First-principles data

Within HSE06-D3//r2SCAN+rVV10, atomic N adsorbed on amorphous SiO2 with 2.1 OSiMe3 and 2.1 OH per nm² (0.69/nm² coverage) (remark: not checked against measurements; distant slab atoms move, so it may depend on the cell's size; one small patch, and a learned potential made the glass; the surface is metastable, as it has a lower form; at best metastable, as a reacted form is lower in r2SCAN+rVV10; a bond of the surface opens) is found to have an adsorption energy (negative if bound) of -1.26 eV and an adsorption energy (against half a free N2 molecule) of 3.65 eV.